Within r2SCAN+rVV10, an O atom (bonded to Mo, and to Zn of the surface; one of 2 alike) of intact adsorbed MoO2Cl2 on bare zinc-blende ZnS(110) (coverage 0.82 per nm²) is found to have a length of the O–Mo bond of 1.71 Å, an O–Zn bond length to the surface of 2.18 Å and a vertical position with respect to the top non-H surface atom prior to adsorption of 1.1 Å.